Computed values

Within DFT (r2SCAN), the (101) surface of KAs (P212121) is found to have a specific surface energy of 0.22 J/m2.